First-principles data

compound	symmetry	lab value	method	result
Ca5MgO6	C2/m, No. 12	-	r2SCAN meta-GGA	ρ_calc 3.41 g/cm3; decomposition energy ΔE_d (compound minus competing phases) 58 meV per atom; cohesive energy (E_coh) 5.55 eV/atom
cubic cadmium(II) selenide	F-43m, No. 216	density 5.66 g/cm³ (zinc blende); CdSe (P63mc): cohesive energy 2.46 eV per atom (Born-Haber cycle)	r2SCAN meta-GGA	ρ_calc 5.51 g/cm3; cohesive energy (E_coh) 2.56 eV/atom